- MoTaSe4 (Pm), two-dimensional (2D) nanosheet, 2L: DFT (LDA) (remark: doubtful) work function 5.92 eV
- CuNi2 (C2/c), (001) face, film thickness 4.0 Å: r²SCAN+rVV10 work function 4.90 eV
- WSTe, In substituting for W (6-fold site) in a sheet, 1 in 12: r²SCAN+D3(BJ) ionization energy 4.95 eV
- In3Rh2Ti3 (P-62m), neutral In antisite on the Ti site (In_{Ti}), 24-atom host supercell: DFT-HSE06 density of states within about 0.4 eV of the Fermi level 0.378 states/eV per atom
- Zn2Mg2Ca3, (100)-oriented film, ~11 Å thick, indexed on the ordered crystal's axes, outermost Mg replaced by In: DFT-HSE06 calculated band gap 0.00 eV
- La2RuNi3Si4 (P-4m2), Cu substituting for Ru, 1 in 4: BEEF-vdW (remark: doubtful: it includes the strain energy of another functional's geometry) substitution energy 0.95 eV
- Al7Pd2Y3 (R-3m), Si atom occupying an Al lattice site (Si_{Al}) (6-fold site), Si doping level: 3.57%: DFT-HSE06 density of states within about 0.4 eV of the Fermi level 0.386 states/eV per atom
- Al5PAsSb3 (Imm2): PET-MAD-S 1.6 (machine-learned potential) (remark: without LO-TO splitting) highest zone-center phonon 399 cm⁻¹
- Mo2TiHfN4 (C2/m), (010) face, film thickness 7.2 Å: HISS density of states within about 0.2 eV of the Fermi level 0.269 states/eV per atom
- Fe4Co2Pt5Ni5 (Amm2), Ag substituting for Pt (next to 2 Co, 4 Fe, 2 Ni and 4 Pt), 1 in 10: vdW-DF2 density of states within about 0.4 eV of the Fermi level 0.958 states/eV per atom, spin polarisation near the Fermi level -53.13 %, net spin moment of the cell 38.5 μB, largest spin moment on one atom 2.859 μB
- VLi2KO4 (I-42m): optB88-vdW electron effective mass 3.86 electron masses
- BaSr3Sb2O (I4mm): MACE-MPA-0 (machine-learned potential) shear modulus (Hill average) 24.86 GPa, Young's modulus (Hill average) 61.32 GPa, elastic constant C11 75.06 GPa, elastic constant C12 22.31 GPa, elastic constant C13 20.68 GPa, elastic constant C33 67.77 GPa
- Ti2InN (P63/mmc), (10-10) surface, 13.2 Å film: DFT (LDA) work function 3.55 eV
- Ba2As (Fm-3m), neutral Ba vacancy (V_{Ba}), 24-atom host supercell: DFT-r2SCAN density of states within about 0.4 eV of the Fermi level 0.602 states/eV per atom
- ReO2F3 (P2_1/c), Mo atom occupying a Re lattice site (Mo_{Re}), 1 in every 8 substituted: r²SCANh (remark: doubtful) calculated widest gap near the Fermi level 2.873 eV
- ZnAgHf (P-62m): DFT-r2SCAN lowest optical phonon at the zone centre (negative if imaginary) 60.12 cm⁻¹